DFT results

HgPbF6 (space group P21/m) by PBEsol -> mean atomic volume 13 A^3/atom
PaGaCl6 (space group R3) by r²SCAN -> mean atomic volume 34 A^3/atom
K5CuO2I2 (space group Pbam) by r²SCAN -> magnetization M 0.0 μ_B/atom
Pt2WTa4Ge (space group I4/mcm) by r²SCAN -> mean atomic volume 17 A^3/atom
RhTe6Br3 (space group R-3c) by r2SCAN+rVV10 -> E_f -0.4 eV/atom
CuIrMg2 (space group Fm-3m) by r²SCAN -> modulus of rigidity 29 GPa, elastic modulus 80 GPa
U2GeN2 (space group I4/mmm) by r²SCAN (remark: the crystal is unstable) -> energy liberated by reaction with solid H2O 2.86 eV per molecule
lizardite (Mg3Si2O9H4) (space group P31m) by r2SCAN+D3 -> E_f -2.5 eV/atom; vs lab value: Mg3Si2O9H4 (clinochrysotile): formation enthalpy -4361.4 kJ/mol, or -2.5113 eV/atom
RbKNb2O6 (space group Cm) by r2SCANh -> mean atomic volume 13 A^3/atom
Zn3N2 (space group Ia-3) by HSE06 -> magnetization M 0.0 μ_B/atom
Co3Al (space group Fm-3m) by r²SCAN -> E_f -0.2 eV/atom
TiMn2O6 (space group P42/mnm) by r2SCAN+U -> magnetization M 0.0 μ_B/atom
NbLuSr2O6 (space group Fm-3m) by r²SCAN -> magnetization M 0.0 μ_B/atom
TiI2F2 (space group Immm), without spin polarization by r2SCAN+D4 -> theoretical minimum vertical gap between the valence and conduction bands 0.82 eV
ScSr3P3 (space group R3c) by r2SCAN+rVV10 -> magnetization M 0.0 μ_B/atom
LiRbSi2O5 (space group P21) by DD-r2SCANH with spin-orbit coupling -> theoretical energy band gap 9.1 eV
InCu3PtTm (space group R3m) by r²SCAN (remark: 4f moments left out) -> magnetization M 0.0 μ_B/atom
ZrMgSi (space group P4/nmm) by r²SCAN -> bulk modulus B0 101 GPa
Li2SiTeO6 (space group R3) by r2SCAN+rVV10 -> mass per unit volume 4.55 g/cm³, decomposition energy (negative if stable) 23 meV per atom, crystal binding energy relative to isolated atoms 4.87 eV/atom
VBaS3 (space group P63/mmc) by r²SCAN -> maximum local moment m_max 1.01 μ_B, volume magnetization μ0M 0.11 T, absolute spin polarisation at the Fermi level 97 %, ferromagnetic stabilization energy relative to the lowest competing magnetic order 5 meV per magnetic atom
Rb2Te2 (space group Cmmm) by r2SCAN+rVV10 -> mean atomic volume 39 A^3/atom
C4O2N4S2 (space group Pnnm) by r2SCAN+D4 -> E_f 0.0 eV/atom
AlH3TeO6 (space group P63) by r2SCAN+rVV10 -> mass per unit volume 4.02 g/cm³, decomposition energy (negative if stable) 57 meV per atom, crystal binding energy relative to isolated atoms 4.34 eV/atom
AgLuSb2 (space group P4/nmm) by r²SCAN -> bulk modulus B0 71 GPa